First-principles data

Calculations on an In atom (bonded to 5 O; to 6 O without the defect; 3.72 Å from the defect) at interstitial H (charge -1; as a hydroxyl; nearest metals Zn at 2.3 Å, In at 2.6 Å, Ga at 2.8 Å, In at 2.9 Å and Zn at 3.0 Å) in amorphous In-Ga-Zn-O (In:Ga:Zn = 5:1:3) with r2SCAN (remark: not checked against measurements; a learned potential made the glass; it may ionize in a larger cell; metals trap two of the electrons, and in HSE06 such forms are almost never as stable as charge +1; without the cell's charged background, about 0.2 eV higher per unit of positive charge; with the core hole its sign may differ) yield an initial-state chemical shift of the In 1s binding energy from its mean in the defect-free film of 0.06 eV and an In 1s binding energy shift without final-state effects, relative to the same atom in the absence of the defect of 0.10 eV. Calculations on an In atom (bonded to 5 O; 2.75 Å from the defect) at interstitial H (charge -1; as a hydroxyl; nearest metals Ga at 2.3 Å, Ga at 2.4 Å, In at 2.7 Å, In at 2.8 Å and In at 3.0 Å) in amorphous In-Ga-Zn-O (In:Ga:Zn = 2:3:1) with r2SCAN (remark: not checked against measurements; a learned potential made the glass; metals trap two of the electrons, and in HSE06 such forms are almost never as stable as charge +1; includes a lasting rearrangement of the glass; without the cell's charged background, about 0.2 eV higher per unit of positive charge; with the core hole its sign may differ) yield an initial-state chemical shift of the In 1s binding energy from its mean in the defect-free film of -0.06 eV and an In 1s binding energy shift without final-state effects, relative to the same atom in the absence of the defect of -0.05 eV. With r2SCAN, we obtain for an In atom (bonded to 6 O; 3.59 Å from the defect) at an O vacancy (charge 0; the missing O was bonded to 2 In and 1 Ga; nearest metals Ga at 1.6 Å, In at 1.9 Å, In at 2.6 Å, Ga at 3.1 Å and In at 3.6 Å) in a-In-Ga-O (cation ratio In:Ga = 2:1) (remark: not checked against measurements; a learned potential made the glass; with the core hole its sign may differ) an initial-state chemical shift of the In 1s binding energy from its mean in the defect-free film of -0.02 eV and an In 1s binding energy shift without final-state effects, relative to the same atom in the absence of the defect of -0.09 eV. Calculations on an In atom (bonded to 5 O; 3.94 Å from the defect) at an O vacancy holding one H (charge -1; as H on metal; the missing O was bonded to 2 In, 1 Ga and 1 Zn; nearest metals In at 1.7 Å, Ga at 2.0 Å, In at 2.4 Å, Zn at 2.7 Å and Zn at 3.4 Å) in low-density amorphous InGaZnO4 (4.75 g/cm³) with r2SCAN (remark: not checked against measurements; a learned potential made the glass; it may ionize in a larger cell; metals trap two of the electrons, and in HSE06 such forms are almost never as stable as charge +1; without the cell's charged background, about 0.2 eV higher per unit of positive charge; with the core hole its sign may differ) yield an initial-state chemical shift of the In 1s binding energy from its mean in the defect-free film of -0.34 eV and an In 1s binding energy shift without final-state effects, relative to the same atom in the absence of the defect of 0.06 eV. Calculations on an In atom (bonded to 5 O; to 4 O without the defect; 3.42 Å from the defect) at an O vacancy holding two H (charge 0; as two H on metals; the missing O was bonded to 3 In; nearest metals In at 1.8 Å, In at 2.3 Å, In at 2.4 Å, In at 3.1 Å and In at 3.3 Å) in a-In-Zn-O (cation ratio In:Zn = 5:1) with r2SCAN (remark: not checked against measurements; a learned potential made the glass; with the core hole its sign may differ) yield an initial-state chemical shift of the In 1s binding energy from its mean in the defect-free film of -0.07 eV and an In 1s binding energy shift without final-state effects, relative to the same atom in the absence of the defect of -0.04 eV. With r2SCAN, we obtain for an In atom (bonded to 5 O; to 6 O without the defect; 2.55 Å from the defect) at an O vacancy holding one H (charge +1; as H on metal; the missing O was bonded to 3 In and 1 Zn; nearest metals In at 2.0 Å, Zn at 2.3 Å, In at 2.4 Å, In at 2.5 Å and Zn at 2.8 Å) in amorphous In-Ga-Zn-O (In:Ga:Zn = 2:1:3) (remark: not checked against measurements; a learned potential made the glass; without the cell's charged background, about 0.2 eV higher per unit of positive charge; with the core hole its sign may differ) an initial-state chemical shift of the In 1s binding energy from its mean in the defect-free film of 0.70 eV and an In 1s binding energy shift without final-state effects, relative to the same atom in the absence of the defect of 0.42 eV. With r2SCAN, we obtain for an In atom (bonded to 6 O; 3.86 Å from the defect) at an O vacancy (charge 0; the missing O was bonded to 1 In and 3 Zn; nearest metals Zn at 1.9 Å, In at 2.2 Å, Zn at 2.3 Å, Zn at 2.3 Å and In at 3.3 Å) in a-In-Zn-O (cation ratio In:Zn = 2:1) (remark: not checked against measurements; a learned potential made the glass; includes a lasting rearrangement of the glass; with the core hole its sign may differ) an initial-state chemical shift of the In 1s binding energy from its mean in the defect-free film of 0.48 eV and an In 1s binding energy shift without final-state effects, relative to the same atom in the absence of the defect of 0.12 eV. Calculations on an In atom (bonded to 5 O; to 6 O without the defect; 2.77 Å from the defect) at an O vacancy holding one H (charge +1; as H on metal; the missing O was bonded to 3 In and 1 Ga; nearest metals Ga at 1.8 Å, In at 2.2 Å, In at 2.3 Å, In at 2.8 Å and Ga at 3.4 Å) in a-In-Ga-O (cation ratio In:Ga = 3:1) with r2SCAN (remark: not checked against measurements; a learned potential made the glass; without the cell's charged background, about 0.2 eV higher per unit of positive charge; with the core hole its sign may differ) yield an initial-state chemical shift of the In 1s binding energy from its mean in the defect-free film of 0.08 eV and an In 1s binding energy shift without final-state effects, relative to the same atom in the absence of the defect of 0.10 eV. Calculations on an In atom (bonded to 6 O; 2.48 Å from the defect) at interstitial H (charge -1; as a hydroxyl; nearest metals Zn at 2.5 Å, In at 2.5 Å, In at 2.7 Å, In at 2.8 Å and In at 3.0 Å) in amorphous In-Ga-Zn-O (In:Ga:Zn = 4:1:1) with r2SCAN (remark: not checked against measurements; a learned potential made the glass; metals trap two of the electrons, and in HSE06 such forms are almost never as stable as charge +1; includes a lasting rearrangement of the glass; without the cell's charged background, about 0.2 eV higher per unit of positive charge; with the core hole its sign may differ) yield an initial-state chemical shift of the In 1s binding energy from its mean in the defect-free film of -0.05 eV and an In 1s binding energy shift without final-state effects, relative to the same atom in the absence of the defect of -0.02 eV. Calculations on an In atom (bonded to 5 O; 2.58 Å from the defect) at an O vacancy holding one H (charge -1; as H on metal; the missing O was bonded to 2 In and 1 Ga; nearest metals In at 1.8 Å, In at 1.8 Å, Ga at 2.1 Å, In at 3.1 Å and Ga at 3.2 Å) in amorphous In-Ga-Zn-O (In:Ga:Zn = 4:2:3) with r2SCAN (remark: not checked against measurements; a learned potential made the glass; it may ionize in a larger cell; metals trap two of the electrons, and in HSE06 such forms are almost never as stable as charge +1; without the cell's charged background, about 0.2 eV higher per unit of positive charge; with the core hole its sign may differ) yield an initial-state chemical shift of the In 1s binding energy from its mean in the defect-free film of 0.20 eV and an In 1s binding energy shift without final-state effects, relative to the same atom in the absence of the defect of 0.13 eV. Calculations on an In atom (bonded to 5 O; 3.85 Å from the defect) at an O vacancy (charge 0; the missing O was bonded to 3 In and 1 Zn; nearest metals In at 1.8 Å, In at 2.0 Å, Zn at 2.5 Å, In at 2.7 Å and In at 3.5 Å) in a-In-Zn-O (cation ratio In:Zn = 1:3) with r2SCAN (remark: not checked against measurements; a learned potential made the glass; it may ionize in a larger cell; with the core hole its sign may differ) yield an initial-state chemical shift of the In 1s binding energy from its mean in the defect-free film of -0.09 eV and an In 1s binding energy shift without final-state effects, relative to the same atom in the absence of the defect of 0.05 eV. Calculations on an In atom (bonded to 6 O; 3.71 Å from the defect) at an O vacancy (charge +2; the missing O was bonded to 2 In and 2 Zn; nearest metals Zn at 2.1 Å, In at 2.3 Å, Zn at 2.5 Å, In at 3.0 Å and In at 3.6 Å) in a-In-Zn-O (cation ratio In:Zn = 1:1) with r2SCAN (remark: not checked against measurements; a learned potential made the glass; includes a lasting rearrangement of the glass; without the cell's charged background, about 0.2 eV higher per unit of positive charge; with the core hole its sign may differ) yield an initial-state chemical shift of the In 1s binding energy from its mean in the defect-free film of 0.34 eV and an In 1s binding energy shift without final-state effects, relative to the same atom in the absence of the defect of 0.11 eV. With r2SCAN, we obtain for an In atom (bonded to 6 O; to 5 O without the defect; 3.37 Å from the defect) at an O vacancy (charge +2; the missing O was bonded to 3 Ga; nearest metals Ga at 2.1 Å, Ga at 2.4 Å, Ga at 2.5 Å, In at 3.2 Å and Ga at 3.3 Å) in a-In-Ga-O (cation ratio In:Ga = 1:2) (remark: not checked against measurements; a learned potential made the glass; without the cell's charged background, about 0.2 eV higher per unit of positive charge; with the core hole its sign may differ) an initial-state chemical shift of the In 1s binding energy from its mean in the defect-free film of -0.29 eV and an In 1s binding energy shift without final-state effects, relative to the same atom in the absence of the defect of 0.04 eV. With r2SCAN, we obtain for an In atom (bonded to 6 O; 3.96 Å from the defect) at an O vacancy (charge +2; the missing O was bonded to 2 In and 2 Zn; nearest metals Zn at 2.2 Å, Zn at 2.7 Å, In at 2.8 Å, In at 3.0 Å and Zn at 3.1 Å) in a-In-Zn-O (cation ratio In:Zn = 1:2) (remark: not checked against measurements; a learned potential made the glass; without the cell's charged background, about 0.2 eV higher per unit of positive charge; with the core hole its sign may differ) an initial-state chemical shift of the In 1s binding energy from its mean in the defect-free film of 0.25 eV and an In 1s binding energy shift without final-state effects, relative to the same atom in the absence of the defect of 0.27 eV. With r2SCAN, we obtain for an In atom (bonded to 5 O; 3.71 Å from the defect) at an O vacancy with one H 3.9 Å away (charge -1; as H on metal; the missing O was bonded to 2 In and 1 Zn; the metals nearest to the vacant site are Ga at 1.1 Å, Zn at 1.8 Å, Zn at 2.0 Å, In at 3.3 Å and Zn at 3.4 Å) in amorphous In-Ga-Zn-O (In:Ga:Zn = 3:1:1) (remark: not checked against measurements; a learned potential made the glass; it may ionize in a larger cell; metals trap two of the electrons, and in HSE06 such forms are almost never as stable as charge +1; without the cell's charged background, about 0.2 eV higher per unit of positive charge; with the core hole its sign may differ) an initial-state chemical shift of the In 1s binding energy from its mean in the defect-free film of 0.31 eV and an In 1s binding energy shift without final-state effects, relative to the same atom in the absence of the defect of 0.03 eV. Calculations on an In atom (bonded to 5 O; 3.65 Å from the defect) at interstitial H (charge -1; as H on metal; nearest metals In at 1.8 Å, Zn at 2.2 Å, In at 2.8 Å, In at 3.2 Å and In at 3.2 Å) in amorphous In-Ga-Zn-O (In:Ga:Zn = 10:1:1) with r2SCAN (remark: not checked against measurements; a learned potential made the glass; usually not the lowest form at this charge; includes a lasting rearrangement of the glass; without the cell's charged background, about 0.2 eV higher per unit of positive charge; with the core hole its sign may differ) yield an initial-state chemical shift of the In 1s binding energy from its mean in the defect-free film of 0.39 eV and an In 1s binding energy shift without final-state effects, relative to the same atom in the absence of the defect of -0.15 eV. Calculations on an In atom (bonded to 5 O and 1 H; to 5 O without the defect; 1.97 Å from the defect) at interstitial H (charge -1; as H on metal; nearest metals Zn at 1.7 Å, In at 2.0 Å, In at 2.8 Å, Zn at 3.1 Å and Ga at 3.4 Å) in amorphous In-Ga-Zn-O (In:Ga:Zn = 1:1:2) with r2SCAN (remark: not checked against measurements; a learned potential made the glass; usually not the lowest form at this charge; without the cell's charged background, about 0.2 eV higher per unit of positive charge; with the core hole its sign may differ) yield an initial-state chemical shift of the In 1s binding energy from its mean in the defect-free film of -0.30 eV and an In 1s binding energy shift without final-state effects, relative to the same atom in the absence of the defect of -0.25 eV. With r2SCAN, we obtain for an In atom (bonded to 5 O and 1 H; to 5 O without the defect; 1.98 Å from the defect) at interstitial H (charge -1; as H on metal; nearest metals In at 1.9 Å, In at 2.0 Å, In at 2.8 Å, In at 3.3 Å and In at 3.6 Å) in In2O3 (amorphous) (remark: not checked against measurements; a learned potential made the glass; usually not the lowest form at this charge; without the cell's charged background, about 0.2 eV higher per unit of positive charge; with the core hole its sign may differ) an initial-state chemical shift of the In 1s binding energy from its mean in the defect-free film of -0.36 eV and an In 1s binding energy shift without final-state effects, relative to the same atom in the absence of the defect of -0.24 eV. With r2SCAN, we obtain for an In atom (bonded to 6 O; to 5 O without the defect; 3.48 Å from the defect) at an O vacancy (charge +2; the missing O was bonded to 3 Ga; nearest metals Ga at 1.8 Å, Ga at 2.3 Å, Ga at 2.4 Å, Ga at 2.5 Å and In at 3.5 Å) in a-In-Ga-O (cation ratio In:Ga = 1:5) (remark: not checked against measurements; a learned potential made the glass; without the cell's charged background, about 0.2 eV higher per unit of positive charge; with the core hole its sign may differ) an initial-state chemical shift of the In 1s binding energy from its mean in the defect-free film of 0.72 eV and an In 1s binding energy shift without final-state effects, relative to the same atom in the absence of the defect of 0.47 eV. With r2SCAN, we obtain for an In atom (bonded to 6 O; to 5 O without the defect; 2.74 Å from the defect) at interstitial H (charge +1; as a hydroxyl; nearest metals In at 2.5 Å, Ga at 2.7 Å, In at 2.7 Å, In at 2.8 Å and Ga at 2.9 Å) in amorphous In-Ga oxide (In:Ga = 1:1) (remark: not checked against measurements; a learned potential made the glass; without the cell's charged background, about 0.2 eV higher per unit of positive charge; with the core hole its sign may differ) an initial-state chemical shift of the In 1s binding energy from its mean in the defect-free film of 0.00 eV and an In 1s binding energy shift without final-state effects, relative to the same atom in the absence of the defect of 0.10 eV. With r2SCAN, we obtain for an In atom (bonded to 6 O; 3.72 Å from the defect) at interstitial H (charge +1; as a hydroxyl; nearest metals Zn at 2.5 Å, In at 2.7 Å, Zn at 2.7 Å, In at 2.8 Å and In at 3.5 Å) in amorphous In-Ga-Zn-O (In:Ga:Zn = 2:1:2) (remark: not checked against measurements; a learned potential made the glass; includes a lasting rearrangement of the glass; without the cell's charged background, about 0.2 eV higher per unit of positive charge; with the core hole its sign may differ) an initial-state chemical shift of the In 1s binding energy from its mean in the defect-free film of -0.19 eV and an In 1s binding energy shift without final-state effects, relative to the same atom in the absence of the defect of 0.12 eV. With r2SCAN, we obtain for an In atom (bonded to 4 O and 1 H; to 5 O without the defect; 1.91 Å from the defect) at an O vacancy holding one H (charge +1; as H on metal; the missing O was bonded to 1 In and 3 Zn; nearest metals In at 2.0 Å, Zn at 2.1 Å, Zn at 2.3 Å, Zn at 3.1 Å and Zn at 3.2 Å) in a-In-Zn-O (cation ratio In:Zn = 1:5) (remark: not checked against measurements; a learned potential made the glass; without the cell's charged background, about 0.2 eV higher per unit of positive charge; with the core hole its sign may differ) an initial-state chemical shift of the In 1s binding energy from its mean in the defect-free film of 0.51 eV and an In 1s binding energy shift without final-state effects, relative to the same atom in the absence of the defect of 0.31 eV. Calculations on an In atom (bonded to 6 O; 3.09 Å from the defect) at an O vacancy (charge +2; the missing O was bonded to 2 Ga and 1 Zn; nearest metals Ga at 1.8 Å, Zn at 1.9 Å, Ga at 2.7 Å, In at 3.1 Å and Zn at 3.1 Å) in amorphous In-Ga-Zn-O (In:Ga:Zn = 1:3:6) with r2SCAN (remark: not checked against measurements; a learned potential made the glass; without the cell's charged background, about 0.2 eV higher per unit of positive charge; with the core hole its sign may differ) yield an initial-state chemical shift of the In 1s binding energy from its mean in the defect-free film of -0.06 eV and an In 1s binding energy shift without final-state effects, relative to the same atom in the absence of the defect of -0.23 eV. With r2SCAN, we obtain for an In atom (neighbours O at 2.14, 2.16, 2.16, 2.18 and 2.20 Å; H at 1.92 Å; nearest metal Zn at 2.86 Å; 1.92 Å from the defect) at an O vacancy holding one H (charge +1; as H on metal; the missing O was bonded to 3 In and 1 Zn; nearest metals In at 2.0 Å, Zn at 2.0 Å, In at 2.3 Å, In at 2.4 Å and Ga at 3.2 Å) in amorphous In-Ga-Zn-O (In:Ga:Zn = 2:1:1) (remark: not checked against measurements; a learned potential made the glass; without the cell's charged background, about 0.2 eV higher per unit of positive charge; with the core hole its sign may differ) an initial-state chemical shift of the In 1s binding energy from its mean in the defect-free film of -0.11 eV and an In 1s binding energy shift without final-state effects, relative to the same atom in the absence of the defect of 0.52 eV.